Calculated properties

## gas-phase ligand exchange between WCl6 and Al(C2H5)3 to form W(C2H5)Cl5 and Al(C2H5)2Cl
PW6B95-D3(BJ)//ωB97X-D3(BJ) results
remark: not checked against measurements
reaction enthalpy at 298 K: -77.6 kJ/mol

## the gas-phase reaction GeH3(tBu) → GeH4 + Me2C=CH2
r²SCAN-D4//PBE0-D3(BJ) results
remark: not checked against measurements
reaction enthalpy at 298 K: 88.2 kJ/mol

## Al(C2H4)(C2H5)2 + H2O abstraction channel of the gas-phase Al(C2H5)3 + OH reaction
ωB97M-V//ωB97X-D3(BJ) results
reaction enthalpy at 298 K: -129.9 kJ/mol
Gibbs energy of reaction at 100 °C and 1 bar: -130.6 kJ/mol
Gibbs energy of reaction at 200 °C and 1 bar: -131.5 kJ/mol
Gibbs energy of reaction at 300 °C and 1 bar: -132.7 kJ/mol
Gibbs energy of reaction at 400 °C and 1 bar: -133.9 kJ/mol

## gas-phase reaction Mo(OMe)6 + NH3 → Mo(NH2)(OMe)5 + MeOH
ωB97M(2)//PBE0-D3(BJ) results
remark: not checked against measurements
reaction enthalpy at 298 K: 49.6 kJ/mol